DFT results

We ran r²SCAN on ZnIn9Bi2 [P4/mmm] and found that its volume-normalised absorption cross-section of a small spherical particle in water over 400–700 nm is 5.8 μm²/μm³ and its volume-normalised absorption cross-section of a small spherical particle in water over 700–1350 nm is 1.4 μm²/μm³.
When CrN4Sr3 [Pmn21] is calculated with r²SCAN, the E_f is -0.92 eV atom⁻¹.
When R-Nb2O5 is calculated with r2SCAN with spin–orbit coupling, the magnitude of the valence-band spin splitting is 0.00 meV, the valence-band spin-splitting strength αv is 0.00 eV Å, the conduction-electron spin splitting is 0.00 meV and the conduction-band spin-splitting coefficient α is 0.00 eV Å.
We ran r²SCAN on Ba2F18Mg7 [P-1] and found that its mean Bader basin volume V_Bader of Ba is 23.1 Å³, its mean Bader basin volume V_Bader of Mg is 4.4 Å³ and its mean Bader basin volume V_Bader of F is 13.9 Å³.
We ran r²SCAN on Li2S4SnTh [P2/m] and found that its energy above the convex hull is 83 meV atom⁻¹, its energy of cohesion is 4.50 eV atom⁻¹, its theoretical density is 4.59 g cm⁻³ and its formation energy with SOC is -1.470 eV atom⁻¹.
When Au5Cu2Zn2 [C2/m] is calculated with r²SCAN, the ρλ product along the least favorable axis is 12.8 ×10⁻¹⁶ Ω m².
We ran HSE on pseudo-hollandite Cr5Se8Tl and found that its theoretical electronic band gap is 0.89 eV.
We ran r²SCAN on Au3Ge2Sn2 [C2/m] and found that its elastic tensor component C44 is 35.3 GPa, its elastic tensor component C55 is 9.4 GPa, its elastic tensor component C66 is 9.5 GPa, its elastic tensor component C15 is 9.2 GPa, its elastic tensor component C25 is -3.3 GPa and its elastic tensor component C35 is -3.2 GPa.
We ran r2SCAN+U on orthorhombic CuLiO4V and found that its mean combined spin moment of each Cu atom and the polarization it induces is 1 μB.
We ran r²SCAN on CuFe3Nb2 [P63/mmc] and found that its volume-normalised absorption cross-section of a small spherical particle in water over 400–700 nm is 11 μm²/μm³ and its volume-normalised absorption cross-section of a small spherical particle in water over 700–1350 nm is 3.4 μm²/μm³.
We ran r²SCAN on Ru5ScTa4 [P4/mmm] and found that its DOS at EF is 0.74 per eV per atom.
We ran r2SCAN+U on FMnO3Ta [P-1] and found that its average Bader charge of Mn is 1.61 e, its average Bader charge of Ta is 2.98 e, its average Bader charge of O is -1.26 e and its average Bader charge of F is -0.81 e.